gaseous TeO2(OH)2⁻, doublet, anion of: dihydroxodioxotellurium by ωB97X-D3(BJ) => highest Hirshfeld spin population on one lone O on the central Te 0.36, lowest Hirshfeld spin population on one hydroxo ligand -0.01, highest Hirshfeld spin population on one hydroxo ligand 0.18